O2 adsorbed on Ru(0001) precovered with 2.9 PF3 per nm², 1.02 nm² cell / rev-vdW-DF2 (remark: an adsorbed state may be short-lived) / adsorbate net charge from Bader charge analysis: -0.89 e / change in work function due to adsorption: 0.13 eV / highest-frequency harmonic mode of the adsorbate: 544 cm-1